DFT results

Q: What does PBEsol give for rock-salt neptunium nitride?
A: The formation energy is -1.06 eV/atom.
Measurements on it find a formation enthalpy of -305 kJ/mol (298.15 K, assessed value, from vaporisation data near 2000 K, vapour pressure measurements).